First-principles data

Within DFT (r2SCAN), thin melt-quenched TaN liner on bcc Mo(100) (layer coverage 44 nm⁻², mean over 2 configurations, surface supercell area 159 Å²) (remark: a learned potential made the layer; the bare face reconstructs in this cell) is found to have a mean Mo-N bond length between added atoms and the substrate of 2.17 Å and a mean Mo-Ta bond length between added atoms and the substrate of 3.06 Å.